First-principles data

Compound & Symmetry & Method & Remark & Result \\
\hline
lead–InAlP2(110) interface & - & r2SCAN with HSE06 band edges & this method failed a lab check: a barrier's change between two contacts on one III–V crystal; this method failed a lab check: a barrier's change between two nitrides or other such compounds on Si or Ge & electron barrier 1.29 eV; hole barrier 0.947 eV \\
fcc copper(100) on an orthorhombic strontium stannate (010) substrate & - & r2SCAN+rVV10 & this method failed a lab check: work of separation & work of separation 1.74 J/m² \\
Zn3TeSe2 & Cc & HSE & - & least vertical distance from the electrons' band to the next, near its edge, in HSE06, up to 5 eV 0.86 eV \\
anti-Ruddlesden-Popper Ca4P2O(001)/cubic barium sulfide (100) interface & - & r2SCAN+rVV10 with HSE06 band edges & - & valence offset (film less substrate) 1.32 eV; conduction offset (film less substrate) 0.286 eV \\
cubic PtSn2(110) on cubic gallium nitride (110) & - & r2SCAN+rVV10 with HSE06 band edges & this method failed a lab check: a barrier's change between two metals on one substrate & electron barrier 0.471 eV; hole barrier 2.53 eV \\
C15 HfMo2(111) on a cubic MgAu(111) substrate & - & r2SCAN+rVV10 & - & work of separation 3.47 J/m²; shortest distance across 2.76 Å; contact potential 0.374 eV \\
Pnma GdAlO3(100) on Pnma K2SO4(010) & - & r2SCAN+rVV10 & - & work of separation 0.850 J/m²; shortest distance across 1.99 Å; interface dipole 1.33 eV \\
NbTa on amorphous SiO2 & - & r2SCAN with HSE06 band edges & a learned potential made the glass; doubtful & hole barrier 5.21 eV \\